Relaxed structures from a DFT study of atomic F adsorbed on Ru(0001) precovered with 3.9 O per nm²

They can include metastable forms and reference structures, such as a clean host or a free molecule. Learned potentials proposed many of the starting structures, and made any amorphous part.

A slab (FO4Ru64), relaxed in rev-vdW-DF2 with the first 32 atoms held:
69
Lattice="10.8425 0 0 -5.4212 9.3898 0 0 0 22.5" pbc="T T F"
Ru 0 1.565 6
Ru 2.711 1.565 6
Ru 5.421 1.565 6
Ru 8.132 1.565 6
Ru -1.355 3.912 6
Ru 1.355 3.912 6
Ru 4.066 3.912 6
Ru 6.777 3.912 6
Ru -2.711 6.26 6
Ru 0 6.26 6
Ru 2.711 6.26 6
Ru 5.421 6.26 6
Ru -4.066 8.607 6
Ru -1.355 8.607 6
Ru 1.355 8.607 6
Ru 4.066 8.607 6
Ru 1.355 0.783 8.138
Ru 4.066 0.783 8.138
Ru 6.777 0.783 8.138
Ru 9.487 0.783 8.138
Ru 0 3.13 8.138
Ru 2.711 3.13 8.138
Ru 5.421 3.13 8.138
Ru 8.132 3.13 8.138
Ru -1.355 5.477 8.138
Ru 1.355 5.477 8.138
Ru 4.066 5.477 8.138
Ru 6.777 5.477 8.138
Ru -2.711 7.825 8.138
Ru 0 7.825 8.138
Ru 2.711 7.825 8.138
Ru 5.421 7.825 8.138
Ru 0.006 1.565 10.24
Ru 5.426 1.562 10.233
Ru -2.702 6.255 10.24
Ru 2.713 6.255 10.24
Ru 2.715 1.54 10.296
Ru 8.134 1.539 10.296
Ru -1.331 3.922 10.293
Ru 1.332 3.926 10.291
Ru 4.09 3.921 10.297
Ru 6.754 3.925 10.293
Ru 0.004 6.234 10.293
Ru 5.424 6.244 10.295
Ru -4.051 8.613 10.295
Ru -1.377 8.621 10.293
Ru 1.378 8.618 10.297
Ru 4.053 8.616 10.293
Ru 2.708 3.131 12.308
Ru 8.133 3.132 12.308
Ru -0.002 7.823 12.309
Ru 5.42 7.826 12.344
Ru 1.449 0.747 12.39
Ru 3.993 0.743 12.392
Ru 6.856 0.737 12.393
Ru 9.401 0.753 12.388
Ru -0.001 3.219 12.393
Ru 5.42 3.213 12.392
Ru -1.271 5.429 12.395
Ru 1.278 5.434 12.394
Ru 4.144 5.414 12.39
Ru 6.706 5.419 12.388
Ru -2.696 7.915 12.387
Ru 2.693 7.915 12.388
O 0.006 1.559 13.513
O 5.426 1.562 13.53
O -2.708 6.258 13.512
O 2.719 6.258 13.512
F 5.415 7.824 14.276

A slab (FO4Ru64), relaxed in rev-vdW-DF2 with the first 32 atoms held:
69
Lattice="10.8425 0 0 -5.4212 9.3898 0 0 0 22.5" pbc="T T F"
Ru 0 1.565 6
Ru 2.711 1.565 6
Ru 5.421 1.565 6
Ru 8.132 1.565 6
Ru -1.355 3.912 6
Ru 1.355 3.912 6
Ru 4.066 3.912 6
Ru 6.777 3.912 6
Ru -2.711 6.26 6
Ru 0 6.26 6
Ru 2.711 6.26 6
Ru 5.421 6.26 6
Ru -4.066 8.607 6
Ru -1.355 8.607 6
Ru 1.355 8.607 6
Ru 4.066 8.607 6
Ru 1.355 0.783 8.138
Ru 4.066 0.783 8.138
Ru 6.777 0.783 8.138
Ru 9.487 0.783 8.138
Ru 0 3.13 8.138
Ru 2.711 3.13 8.138
Ru 5.421 3.13 8.138
Ru 8.132 3.13 8.138
Ru -1.355 5.477 8.138
Ru 1.355 5.477 8.138
Ru 4.066 5.477 8.138
Ru 6.777 5.477 8.138
Ru -2.711 7.825 8.138
Ru 0 7.825 8.138
Ru 2.711 7.825 8.138
Ru 5.421 7.825 8.138
Ru -1.349 8.604 10.235
Ru -0.018 1.576 10.277
Ru 2.737 1.574 10.291
Ru 5.397 1.578 10.289
Ru 8.15 1.57 10.28
Ru -1.35 3.894 10.28
Ru 1.358 3.909 10.269
Ru 4.071 3.883 10.289
Ru 6.784 3.908 10.268
Ru -2.734 6.275 10.289
Ru 0.026 6.271 10.292
Ru 2.685 6.275 10.288
Ru 5.449 6.271 10.289
Ru -4.061 8.58 10.291
Ru 1.359 8.58 10.292
Ru 4.07 8.607 10.269
Ru 1.371 0.773 12.298
Ru 6.757 0.773 12.3
Ru -1.357 5.499 12.3
Ru 4.064 5.478 12.302
Ru 4.065 0.867 12.394
Ru 9.486 0.851 12.38
Ru -0.06 3.097 12.38
Ru 2.799 3.079 12.395
Ru 5.339 3.085 12.394
Ru 8.197 3.092 12.38
Ru 1.355 5.571 12.395
Ru 6.774 5.571 12.394
Ru -2.784 7.783 12.394
Ru 0.081 7.778 12.395
Ru 2.629 7.778 12.395
Ru 5.509 7.773 12.395
O 1.387 3.924 13.521
O 6.755 3.925 13.523
O -1.35 8.604 13.54
O 4.072 8.575 13.521
F -1.349 2.345 14.074

A slab (FO4Ru64), relaxed in rev-vdW-DF2 with the first 32 atoms held:
69
Lattice="10.8425 0 0 -5.4212 9.3898 0 0 0 22.5" pbc="T T F"
Ru 0 1.565 6
Ru 2.711 1.565 6
Ru 5.421 1.565 6
Ru 8.132 1.565 6
Ru -1.355 3.912 6
Ru 1.355 3.912 6
Ru 4.066 3.912 6
Ru 6.777 3.912 6
Ru -2.711 6.26 6
Ru 0 6.26 6
Ru 2.711 6.26 6
Ru 5.421 6.26 6
Ru -4.066 8.607 6
Ru -1.355 8.607 6
Ru 1.355 8.607 6
Ru 4.066 8.607 6
Ru 1.355 0.783 8.138
Ru 4.066 0.783 8.138
Ru 6.777 0.783 8.138
Ru 9.487 0.783 8.138
Ru 0 3.13 8.138
Ru 2.711 3.13 8.138
Ru 5.421 3.13 8.138
Ru 8.132 3.13 8.138
Ru -1.355 5.477 8.138
Ru 1.355 5.477 8.138
Ru 4.066 5.477 8.138
Ru 6.777 5.477 8.138
Ru -2.711 7.825 8.138
Ru 0 7.825 8.138
Ru 2.711 7.825 8.138
Ru 5.421 7.825 8.138
Ru -2.704 6.256 10.235
Ru 2.716 1.535 10.289
Ru 8.137 1.546 10.28
Ru 0.002 1.562 10.269
Ru 5.428 1.561 10.269
Ru -1.329 3.923 10.292
Ru 1.329 3.927 10.288
Ru 4.094 3.923 10.289
Ru 6.753 3.927 10.289
Ru 0.004 6.232 10.292
Ru 5.427 6.232 10.291
Ru 2.714 6.26 10.269
Ru -4.039 8.617 10.291
Ru -1.38 8.62 10.289
Ru 1.374 8.612 10.28
Ru 4.048 8.617 10.277
Ru 2.709 3.131 12.301
Ru 8.13 3.152 12.3
Ru -0.02 7.815 12.3
Ru 5.438 7.815 12.297
Ru 1.444 0.732 12.395
Ru 3.984 0.737 12.394
Ru 6.842 0.745 12.378
Ru 9.428 0.749 12.381
Ru 0 3.223 12.395
Ru 5.419 3.224 12.394
Ru -1.274 5.431 12.395
Ru 1.274 5.431 12.395
Ru 4.154 5.426 12.395
Ru 6.703 5.436 12.394
Ru -2.711 7.909 12.394
Ru 2.71 7.893 12.381
O 0.032 1.577 13.521
O 5.402 1.576 13.523
O 2.717 6.226 13.521
O -2.706 6.257 13.54
F 2.729 9.379 14.073

A slab (FO4Ru64), relaxed in rev-vdW-DF2 with the first 32 atoms held:
69
Lattice="10.8425 0 0 -5.4212 9.3898 0 0 0 22.5" pbc="T T F"
Ru 0 1.565 6
Ru 2.711 1.565 6
Ru 5.421 1.565 6
Ru 8.132 1.565 6
Ru -1.355 3.912 6
Ru 1.355 3.912 6
Ru 4.066 3.912 6
Ru 6.777 3.912 6
Ru -2.711 6.26 6
Ru 0 6.26 6
Ru 2.711 6.26 6
Ru 5.421 6.26 6
Ru -4.066 8.607 6
Ru -1.355 8.607 6
Ru 1.355 8.607 6
Ru 4.066 8.607 6
Ru 1.355 0.783 8.138
Ru 4.066 0.783 8.138
Ru 6.777 0.783 8.138
Ru 9.487 0.783 8.138
Ru 0 3.13 8.138
Ru 2.711 3.13 8.138
Ru 5.421 3.13 8.138
Ru 8.132 3.13 8.138
Ru -1.355 5.477 8.138
Ru 1.355 5.477 8.138
Ru 4.066 5.477 8.138
Ru 6.777 5.477 8.138
Ru -2.711 7.825 8.138
Ru 0 7.825 8.138
Ru 2.711 7.825 8.138
Ru 5.421 7.825 8.138
Ru 1.365 3.901 10.242
Ru -4.059 8.604 10.237
Ru 1.355 8.607 10.239
Ru 0.017 1.573 10.28
Ru 2.69 1.586 10.298
Ru 5.451 1.571 10.291
Ru 8.115 1.565 10.292
Ru -1.341 3.899 10.27
Ru 4.068 3.899 10.253
Ru 6.771 3.894 10.262
Ru -2.708 6.285 10.261
Ru 0 6.275 10.303
Ru 2.718 6.266 10.312
Ru 5.415 6.271 10.307
Ru -1.346 8.584 10.293
Ru 4.071 8.592 10.302
Ru 4.058 0.803 12.306
Ru 9.503 0.846 12.316
Ru 8.123 3.128 12.338
Ru 6.826 5.449 12.301
Ru -1.405 5.514 12.321
Ru 1.353 0.817 12.371
Ru 6.767 0.866 12.396
Ru -0.03 3.075 12.378
Ru 2.689 3.077 12.441
Ru 5.477 3.079 12.381
Ru 1.327 5.495 12.38
Ru 4.09 5.567 12.404
Ru -2.63 7.816 12.384
Ru -0.069 7.784 12.393
Ru 2.782 7.772 12.404
Ru 5.337 7.794 12.406
O -4.065 8.595 13.544
O 1.363 8.605 13.532
O 1.266 3.944 13.609
O 4.155 3.955 13.569
F -2.74 4.748 13.992

A slab (FO4Ru64), relaxed in rev-vdW-DF2 with the first 32 atoms held:
69
Lattice="10.8425 0 0 -5.4212 9.3898 0 0 0 22.5" pbc="T T F"
Ru 0 1.565 6
Ru 2.711 1.565 6
Ru 5.421 1.565 6
Ru 8.132 1.565 6
Ru -1.355 3.912 6
Ru 1.355 3.912 6
Ru 4.066 3.912 6
Ru 6.777 3.912 6
Ru -2.711 6.26 6
Ru 0 6.26 6
Ru 2.711 6.26 6
Ru 5.421 6.26 6
Ru -4.066 8.607 6
Ru -1.355 8.607 6
Ru 1.355 8.607 6
Ru 4.066 8.607 6
Ru 1.355 0.783 8.138
Ru 4.066 0.783 8.138
Ru 6.777 0.783 8.138
Ru 9.487 0.783 8.138
Ru 0 3.13 8.138
Ru 2.711 3.13 8.138
Ru 5.421 3.13 8.138
Ru 8.132 3.13 8.138
Ru -1.355 5.477 8.138
Ru 1.355 5.477 8.138
Ru 4.066 5.477 8.138
Ru 6.777 5.477 8.138
Ru -2.711 7.825 8.138
Ru 0 7.825 8.138
Ru 2.711 7.825 8.138
Ru 5.421 7.825 8.138
Ru 6.777 3.901 10.244
Ru -4.052 8.608 10.239
Ru 1.361 8.605 10.235
Ru 0.02 1.563 10.292
Ru 2.684 1.575 10.29
Ru 5.44 1.584 10.3
Ru 8.117 1.575 10.283
Ru -1.358 3.899 10.271
Ru 1.372 3.893 10.261
Ru 4.075 3.9 10.251
Ru -2.71 6.271 10.303
Ru -0.001 6.287 10.261
Ru 2.717 6.274 10.308
Ru 5.419 6.267 10.311
Ru -1.357 8.584 10.295
Ru 4.066 8.59 10.301
Ru 4.07 0.802 12.307
Ru 9.476 0.842 12.315
Ru 0.017 3.12 12.334
Ru 1.306 5.447 12.301
Ru -1.302 5.515 12.325
Ru 6.774 0.814 12.371
Ru 1.361 0.871 12.399
Ru 2.662 3.083 12.38
Ru 5.439 3.073 12.44
Ru 8.169 3.079 12.381
Ru 6.806 5.496 12.38
Ru 4.043 5.567 12.403
Ru -2.629 7.772 12.398
Ru -0.071 7.825 12.383
Ru 2.799 7.79 12.408
Ru 5.359 7.776 12.399
O -4.055 8.607 13.527
O 1.368 8.595 13.548
O 6.87 3.942 13.605
O 3.987 3.96 13.571
F 0.02 4.772 13.994
